Simulation summary

| formula | symmetry | theory | result |
|---|---|---|---|
| Ru2VO4F2 | #12 | r2SCAN+U | largest local moment 1.57 μ_B; saturation magnetisation μ_0M_s 0.00 T; E(lowest non-FM order) − E(FM) -2 meV per magnetic atom |
| Ca3RhBi3 | #62 | r²SCAN | mass per unit volume 6.71 g/cm³; decomposition energy ΔEd (compound minus competing phases) 118 meV atom⁻¹; cohesive energy of the solid 3.36 eV atom⁻¹; total density of states (TDOS) at EF 0.47 per eV per atom |